First-principles data

HSE06+D3 predicts that a two-dimensional crystal of monoclinic Hf2S3Se (space group P2_1/m) (1L) has an electron affinity of 4.9 eV. TM gives the (110) surface of cubic AcOH (space group F-43m) (4.1 Å thick) an electron affinity of 1.4 eV. hybrid DFT (HSE06) predicts that the (100) surface of tetragonal GaInNa2Se4 (space group I-4) (13.4 Å thick) has an electron affinity of 3.8 eV. DFT (PBEsol) predicts that the (110) surface of FeF2 (space group C2/m) (3.7 Å film) (remark: not the ground state) has an electron affinity of 4.9 eV. DFT (PBEsol) predicts that the (001) surface of CsTeSe3 (space group P21/c) (19.6 Å film) has an electron affinity of 3.2 eV. DFT (r2SCAN) gives a (110) film of CsSnS3 (about 7 Å thick, with Se for the outermost S) an electron affinity of 3.0 eV. DFT (PBEsol) predicts that a (11-20) film of Y2CF2 (about 7 Å thick (on the ordered crystal's own axes)) has an electron affinity of 1.8 eV. HLE17 gives the (001) surface of cubic PtS2 (space group Fd-3m) (12.5 Å thick) an electron affinity of 6.7 eV. DFT (r2SCAN) predicts that the (10-10) surface of hexagonal Al3As2Sb (space group P6_3mc) (3.6 Å thick) has an electron affinity of 3.1 eV. r2SCAN+rVV10 predicts that a two-dimensional crystal of monoclinic CoTeI (space group C2/m) (1L) has an electron affinity of 4.2 eV. DFT (PBEsol) predicts that the (11-20) surface of Ga2Al3PAs4 (space group R3m) (8.0 Å film) has an electron affinity of 4.3 eV. HISS+SOC gives the (110) surface of tetragonal PtSnO4 (space group I4_1md) (11.6 Å thick) an electron affinity of 5.9 eV. HISS predicts that the (001) surface of monoclinic HgRbSbSe3 (space group P2_1/c) (4.2 Å thick) has an electron affinity of 3.3 eV. HSE12 predicts that the (001) surface of monoclinic ZnAs2 (3.9 Å thick) has an electron affinity of 4.3 eV. hybrid DFT (HSE06) predicts that the (100) surface of monoclinic Bi2Ba4S (space group C2/m) (12.3 Å thick) has an electron affinity of 1.9 eV. DFT (r2SCAN) predicts that the (11-20) surface of CsLi2BiBr6 (space group R-3) (6.9 Å film) has an electron affinity of 3.6 eV.